First-principles data

Mn₂HfGe₂ (space group I4/mmm); r2SCAN; interband imaginary permittivity ε″ at 3 eV: 12; interband imaginary permittivity ε″ at 5 eV: 10
Pt₄Y₃Ca (space group Pm); r2SCAN; interband imaginary permittivity ε″ at 0.5 eV: 41; interband imaginary permittivity ε″ at 0.75 eV: 34; interband imaginary permittivity ε″ at 1 eV: 34; interband imaginary permittivity ε″ at 1.25 eV: 27; interband imaginary permittivity ε″ at 1.5 eV: 16; interband imaginary permittivity ε″ at 2 eV: 15
InIrTi₂ (space group P4/mmm); r2SCAN; interband imaginary permittivity ε″ at 3 eV: 21; interband imaginary permittivity ε″ at 5 eV: 14
NiHfSi₂ (space group Immm); r2SCAN; interband imaginary permittivity ε″ at 3 eV: 15; interband imaginary permittivity ε″ at 5 eV: 13